Computed values

TaVPt2 (P4/mmm) / AM05 (remark: doubtful: it includes the strain energy of another functional's geometry) / alloy formation enthalpy from the P4/mmm parent compounds VPt and TaPt -8.961 meV atom⁻¹